DFT results

1. cyclo[CCH2CH2CH(O)CHCH2CH2CH](ads) + O(ads) → cyclo[CCH(O)CH2CH2CCHCH2CH2](ads) + OH(ads) on Ru(0001): rev-vdW-DF2 (remark: this method missed its lab check) ETS − EIS, with the reactants adsorbed separately as the initial state 1.37 eV